Simulation summary

r²SCAN+rVV10 run on OH-terminated α-cristobalite SiO2(101) with 4.9 single Si-OH groups per nm², band of the O-H stretch of OH bonded to Hf (the 3rd highest in wavenumber of 3 such; one mode per cell) at the reacting site before the step Hf-O-H* + InMe3 → Hf-O-InMe2* + CH4 (earlier: HfCl4 binds at O-H and loses Cl as HCl, then H2O replaces the grafted group's Cl with OH, releasing HCl (three times)), lateral cell size 1.6 nm² (remark: not checked against measurements) finished: infrared intensity per cell for polarization perpendicular to the surface = 19 km/mol
harmonic transition-state theory on optB88-vdW//rev-vdW-DF2 run on reaction SiH3CH3* → CH3* + SiH3* on Si-terminated Mo3Si(110) precovered with 7.4 CH3 per nm², simulation cell of 1.35 nm² in the surface plane (remark: the same calculation in rev-vdW-DF2 missed its lab check on clean surfaces' barriers; the layer has a lower arrangement that the search missed; the layer rearranges into a higher form than its reference, and a lower one may exist) finished: log₁₀ of the reaction probability per gas-surface collision at 300 °C, without blocking by the layer = -11.7
ωB97M-V//ωB97X-D3(BJ) run on gas-phase protolysis Sc(Me-amd)Cp2 + HI → Sc(Me-amd)CpI + CpH, Me-amd: N,N'-dimethylacetamidinate (remark: this method missed its lab check on transition metals' reaction enthalpies) finished: 298 K reaction enthalpy = -23.6 kJ/mol, ΔG_r at 1 bar and 100 °C = -34.2 kJ/mol, ΔG_r at 1 bar and 200 °C = -36.7 kJ/mol, ΔG_r at 1 bar and 300 °C = -39.1 kJ/mol, ΔG_r at 1 bar and 400 °C = -41.2 kJ/mol
r2SCAN run on orthorhombic palladium monosilicide in Pnma, #62, isolated 0.61 nm thick (001) slab, [010] transport at 300 K, 8 atomic layers, two Si-terminated surfaces with an as-cut outer Si–Pd interlayer distance of 0.73 Å (remark: not checked against measurements) finished: width-normalized ballistic conductance = 5.66 G₀/nm, specific ballistic conductance G_b/A = 0.715 ×10¹⁵ S/m², specific ballistic conductance (G/A) divided by its bulk value = 1.46, fraction of bulk conductivity at the same constant scattering time = 1.28